Computed values

With r2SCAN+D3(BJ)-ATM, we obtain for Zr3Ge3N8 (Imm2) a frequency of the lowest Γ-point optical mode (negative values denote imaginary frequencies) of 103.8 cm^-1, an average high-frequency dielectric constant of 8.244 and a n∞ (orientational average) of 2.871.